First-principles data

CoGaGe (Pnma) by r2SCAN → shear modulus μ 50 GPa, modulus of elasticity in tension 134 GPa
Sr3AgAsO6 (R-3c) by r2SCAN+U, scaled to measurement (remark: relaxed in a mixed state, so perhaps too high) → E_em(Mn²⁺) from r²SCAN+U 2.05 eV
Ni₃Ge₂ (Pmma), C in an interstitial position by PBEsol → C–host binding energy for a single guest atom -2.48 eV, ΔV_rel(C_i) 9.9 Å3, change in total cell magnetisation on addition of one carbon atom 0.00 μB
Cd₆SnSe₈ (F-43m) by r2SCAN+rVV10 → magnetization M 0.00 μB per atom
Ru2NbO6 (Cmmm) by r2SCAN (remark: the magnetic order is undecided) → magnetization M 0.00 μB per atom
Y₂FeOs₃Si₄ (P-4m2) by r2SCAN → bulk modulus B 162 GPa
α-PbO2-type GeO₂ by r2SCAN → shear modulus μ 148 GPa, modulus of elasticity in tension 375 GPa [experimental value: GeO2 (amorphous): Young's modulus = 43.1 GPa; GeO2 (amorphous, vitreous): shear modulus = 18.1 GPa (298 K)]
CdHfTa2O8 (C2/c) by HSE06 → mean atomic volume 12.3 Å³ per atom
(10-2)-oriented Na₆MgScAl₃SnO₁₂ surface (C2) by r2SCAN → ionization potential (IP) 5.10 eV
GaIrTe₄ (P2/m) by r2SCAN+D4 → energy of exfoliation 35.3 meV Å⁻², exfoliation energy per unit area without the van der Waals term 19.4 meV Å⁻²
(210)-oriented Ba₂TiGeO₆ surface (Pm-3m) by r2SCAN+rVV10 → surface energy σ 1.37 J m-2
Hf₂C (R-3m) by RPA on RPBE's orbitals, for r2SCAN's lowest face → surface energy γ (RPA) 1.96 J m-2
CaTi₂O₅ (Pbam) by HSE06 → magnetization M 0.00 μB per atom
Sn₂(OH)Cl₂F₃ (P1), scheme: MBD-FI, parts: layers by HSE06 without dispersion (on r2SCAN+rVV10's structures) → exfoliation energy E_exf at the HSE06 level with no vdW term 18.4 meV Å⁻²
Ti₅V₄C₆ (C2/m) by r2SCAN → shear modulus μ 137 GPa, modulus of elasticity in tension 338 GPa
Ta₆Ni₈Be₁₅ (Fm-3m) by r2SCAN → ΔE_f -0.43 eV per atom